Calculated properties

crystal; space group; theory; formation energy [eV per atom]; experimental value
LaNiSi; I41md; DFT-r2SCAN; -0.73; -
triclinic V7InO18; P1; r2SCAN+U; -2.29; -
cubic Ir4Ti3HfGeSb3; P-43m; DFT-r2SCAN; -0.89; -
rhombohedral SnMgN2; R-3m; DFT-r2SCAN; -0.44; -
rock-salt CaS; Fm-3m; DFT-r2SCAN; -2.46; formation enthalpy -474.9 kJ/mol (oldhamite, 298 K)
orthorhombic AlS; Pnma; DFT-r2SCAN; -0.99; -
orthorhombic SbBr3; Pnma; r2SCAN+rVV10; -0.66; SbBr3 (P212121): formation enthalpy -260 kJ/mol (298 K)
NaNbSb2O6; Pa-3; r2SCAN+U; -2.11; -
CoBe4; I4/m; DFT-r2SCAN; -0.15; -
orthorhombic NaC6; Immm; DFT-r2SCAN; 0.03; -
cubic Co20V3B6; Fm-3m; DFT-r2SCAN; -0.19; -
Be2GeCN4; I-4; DFT-r2SCAN; -0.51; -
orthorhombic TiGeSi; Fdd2; DFT-r2SCAN; -0.43; -
orthorhombic ordered PtHg0.2Zn0.8; Cmcm; DFT-r2SCAN; -0.51; -
cubic SnNbCo2; Fm-3m; DFT-r2SCAN; -0.13; -
wurtzite BeTe; -; HSEsol; -0.49; -